Calculated properties

monoclinic Sc2Pd5Bi3 intermetallic (Cm, monoclinic) / r²SCAN+rVV10 / D_calc 10.21 g/cm3 / energy above the convex hull of competing phases 126 meV per atom / cohesive energy 4.40 eV atom⁻¹ / density of states at the Fermi level 0.47 per eV per atom